DFT results

At the r²SCAN level, a neutral vacancy on the Cu sublattice in Zn₂CuIrBa₄ (space group P6̄m2) (relative to the pure elements, supercell of 32 atoms) shows a defect formation enthalpy ΔHf of 0.52 eV.